DFT results

Crystal & Symmetry & Case & Method & Remark & Computed minimum direct band gap [eV] & expt. \\
\hline
ZrRuN$_2$ & R$\bar{3}$m & -2% equibiaxial strain in (0001) & DFT-LDA & doubtful: the gap is so narrow that the bands may be crossed or inverted & 0.495 & - \\
PbSrTi$_2$O$_6$ & P4mm & same cell size and shape as BaSrTi$_2$O$_6$ & PBE+U & doubtful & 2.281 & - \\
PbHgSe$_2$ & P3m1 & - & GGA-PBEsol & - & 0.561 & - \\
tellurium dibromide & P4$_2$/mnm & - & r²SCAN+D3(BJ) & - & 1.004 & - \\
theta-Al2O3 & C2/m & -3% biaxial strain in the (001) plane & HSE06@PBE & - & 7.175 & unstrained Al2O3 (α, R-3c): band gap 8.8 eV (direct) \\
wurtzite aluminum arsenide & P6$_3$mc & - & PW91 & - & 1.699 & AlAs (zincblende, F-43m): smallest direct gap 3.0 eV \\
MgSnS$_2$ & P4mm & - & GGA-PBE & - & 1.299 & - \\
ScGe$_2$SbS$_5$ & P3m1 & - & DFT-LDA & - & 0.804 & - \\